compound, system, functional, remark, result
3-atom bismuth cluster on an unsupported MoS2 monolayer with one out of 16 upper-layer S atoms missing, "lowest total energy among the structures sampled, no cluster-surface reaction", GGA-PBEsol, the same calculation in r2SCAN+rVV10 missed its lab check, "E_bind per atom, free-atom reference (positive = stable) 2.46 eV"
"2-atom Pd cluster on clean Si(100), p(2×2) asymmetric-dimer reconstruction", "lowest total energy among the structures sampled, no cluster-surface reaction", HSE06+D3(BJ)//r2SCAN+rVV10, the same calculation in r2SCAN+rVV10 missed its lab check; an atom lies within the surface, "E_bind per atom, free-atom reference (positive = stable) 3.79 eV"
cluster of 4 Zn atoms on a single layer of 1T-SnS2, "lowest total energy among the structures sampled, no cluster-surface reaction", HSE06+D3(BJ)//r2SCAN+rVV10, the same calculation in r2SCAN+rVV10 missed its lab check; the flat form isn't level, "E_bind per atom, free-atom reference (positive = stable) 0.84 eV; splitting energy into 2-atom + 2-atom adsorbed clusters 0.17 eV"
Sn_2/ML-MoSe2 (ML = monolayer), "lowest total energy among the structures sampled, no cluster-surface reaction", GGA-PBEsol, the same calculation in r2SCAN+rVV10 missed its lab check; the program warned about an electronic state, "E_bind per atom, free-atom reference (positive = stable) 2.08 eV"
"a 5-atom Pt cluster on hydroxylated monoclinic HfO2(-111), with 2.3 terminal OH and 2.3 bridging OH per nm²", "lowest form found, unreacted with the surface", rev-vdW-DF2, the same calculation in r2SCAN+rVV10 missed its lab check; the program warned about an electronic state; the flat form isn't level, "E_bind per atom, free-atom reference (positive = stable) 4.19 eV"
"Nb_2 on F-terminated TiN(111), F filling every site of the next N layer", "lowest-energy motif found, surface reactions not excluded", GGA-PBEsol, "the same calculation in r2SCAN+rVV10 missed its lab check; it reacts with the surface, and a lower structure may well be missing; the program warned about an electronic state; an idealized termination", "E_bind per atom, free-atom reference (positive = stable) 4.70 eV"
Nb ad-cluster of 4 atoms on Pt(111), "lowest total energy among the structures sampled, no cluster-surface reaction", GGA-PBEsol, the same calculation in r2SCAN+rVV10 missed its lab check; the program warned about an electronic state, "E_bind per atom, free-atom reference (positive = stable) 7.32 eV"
"Ag_6 cluster on α-cristobalite SiO2(101) (2.4 OSiMe3/nm², 2.4 OH/nm²)", "lowest total energy among the structures sampled, no cluster-surface reaction", HSE06+D3(BJ)//r2SCAN+rVV10, the same calculation in r2SCAN+rVV10 missed its lab check; may include a change of the surface itself; an atom lies within the surface, "E_bind per atom, free-atom reference (positive = stable) 1.62 eV; splitting energy into 4-atom + 2-atom adsorbed clusters 1.44 eV"